Simulation summary

Crystal, Symmetry, Case, Functional, Result, measured
intermetallic Sc₃NbPd₁₂, "P4/mmm, #123", -, r2SCAN, unit-cell parameter a 3.960 Å; c 15.88 Å, -
β-MoSi₂, "P6₂22, #180", -, r2SCAN, unit-cell parameter a 4.586 Å; c 6.581 Å, a = 4.613 Å (C40)
Ga₂AlPSb₂, "P1, #1", "substitutional tin impurity at the phosphorus site (next to 3 Al and 1 Ga), sublattice concentration 1/6", r2SCAN, unit-cell parameter a 4.208 Å; unit-cell parameter b 8.430 Å; c 9.413 Å; ⟨d⟩ from the doped site to its 4 NNs 2.657 Å; change in average atomic volume 1.984 %, -
intermetallic Pd₂ZnIn, "P4/mmm, #123", -, r2SCAN, unit-cell parameter a 3.067 Å; c 6.669 Å, -
intermetallic Sr₂PdCu₃Sn₄, "C222, #21", "substitutional calcium impurity at the strontium site, sublattice concentration 1/6", r2SCAN, unit-cell parameter a 6.437 Å; unit-cell parameter b 6.466 Å; c 10.70 Å; ⟨d⟩ from the doped site to its 18 NNs 3.541 Å; change in average atomic volume -0.786 %, -
intermetallic LaPd₆Bi, "P4/mmm, #123", -, r2SCAN, unit-cell parameter a 4.172 Å; c 8.219 Å, -
Sr3Nb2O7, I4/mmm, -, r2SCAN, unit-cell parameter a 4.021 Å; c 20.75 Å, -
chalcopyrite AgInS₂, -, "substitutional lead impurity at the indium site, sublattice concentration 1/8", r2SCAN, unit-cell parameter a 5.902 Å; c 11.47 Å; ⟨d⟩ from the doped site to its 4 NNs 2.687 Å; change in average atomic volume 1.459 %, -
Ta₂CSeTe, "P3m1, #156", -, r2SCAN+D3(BJ), unit-cell parameter a 3.363 Å; c 9.331 Å, -
intermetallic Ca₃Au₄Zn₂In₂, "P-3m1, #164", -, PBEsol, unit-cell parameter a 4.586 Å; c 13.45 Å, -
intermetallic MoAl₅, "R-3c, #167", "substitutional tungsten impurity at the molybdenum site, sublattice concentration 1/8", r2SCAN, unit-cell parameter a 4.904 Å; c 26.20 Å; ⟨d⟩ from the doped site to its 12 NNs 2.772 Å; change in average atomic volume -0.028 %, -
Zr6CuBi2, P-62m, "Pb substituting for Bi, 25% Pb", r2SCAN, unit-cell parameter a 7.833 Å; c 3.798 Å; ⟨d⟩ from the doped site to its 9 NNs 3.055 Å; change in average atomic volume -0.092 %, -